According to LDA, a Sn_Al center (12-fold site) in Pt-Zn-Al compound Pt3Zn3Al2 (Pm) (1 in 8) (remark: doubtful: it includes the strain energy of another functional's geometry) has a substitution energy E_sub of 1.96 eV.
At the PET-OMat-S+D3(BJ) (machine-learned potential) level, a Pb_Ga center (next to 1 Ga and 3 Te) in InGa3Te2Se2 (P3m1) (1 in 12) shows a substitution energy E_sub of 1.14 eV.